Computed values

* CH3N* → CH3* + N* on the Ni/Si-terminated NiSi(010) surface (lattice parameters b < a < c): r²SCAN+rVV10//rev-vdW-DF2 (remark: the same calculation in rev-vdW-DF2 missed its lab check) intrinsic activation energy of the surface step, from the adsorbed reactant 1.80 eV